First-principles data

With LDA, we obtain for orthorhombic ZrTiAu [Imma] (same cell size and shape as ZrTiIr) a near-Fermi-level density of states (DOS, window half-width ≈ 0.2 eV) of 1.368 states/eV per atom.

With rMGGAC, we obtain for V4SiGe3 [R3] (remark: doubtful: the run may have ended in a false, metastable or unconverged electronic or spin state) a near-Fermi-level density of states (DOS, window half-width ≈ 0.4 eV) of 0.547 states/eV per atom.

With r²SCAN, we obtain for CuHg2AlS4 [I-42m] a V/N of 22 Å3/atom.

With HISS, we obtain for B4P2AsSb [P-4m2] a calculated min. direct gap of 1.785 eV, a harmonic average of the effective mass of holes over crystal directions of 0.248 m₀, a shear modulus (VRH average) of 147.7 GPa, a Hill Young's modulus EH of 336.5 GPa, an elastic modulus C11 of 369.0 GPa and an elastic modulus C12 of 21.43 GPa.